First-principles data

ZrIn3 [I4/mmm], neutral In vacancy (site 1 of 2), 36-atom cell, In-rich / PBEsol / formation energy 1.89 eV
ordered Sn0.3125Ge0.625Si0.0625 [P3m1, trigonal], neutral tin interstitial (Sn_i), 48-site supercell, all Δμ = 0 relative to the elemental phases / PBEsol (remark: doubtful: a label or description may not fit the structure that was computed) / formation energy 1.01 eV
AlGaYLa [F-43m, cubic], neutral lanthanum-on-yttrium antisite defect (La_Y), 32-site supercell, all Δμ = 0 relative to the elemental phases / r2SCAN+SOC (remark: doubtful: it includes the strain energy of another functional's geometry) / formation energy 0.23 eV
W2Mo2Se3Te5 [P3m1], neutral Te vacancy (site 1 of 5), 36-atom cell, from the pure elements / PET-OMAD-S (machine-learned potential) (remark: doubtful: it includes the strain energy of another functional's geometry) / formation energy 2.55 eV
ZnCdMg6S8 [P4/mmm, tetragonal], neutral magnesium vacancy (V_Mg) (site 2 of 3), 32-site supercell, all Δμ = 0 relative to the elemental phases / SevenNet-l3i5 (machine-learned potential) / formation energy 4.12 eV
ZnNa2O2 [P21/c, monoclinic], neutral oxygen interstitial (O_i), 40-site supercell, all Δμ = 0 relative to the elemental phases / PBEsol / formation energy 0.40 eV
Cd3Zn3S4Se2 [P1], neutral Cd vacancy (next to 2 S and 2 Se), 36-atom cell, from the pure elements / HSE06 (remark: doubtful: it includes the strain energy of another functional's geometry) / formation energy 4.26 eV
Cr4ZnMnS8 [F-43m, cubic], neutral zinc-on-chromium antisite defect (Zn_Cr), 28-site supercell, all Δμ = 0 relative to the elemental phases / r²SCAN / formation energy 2.07 eV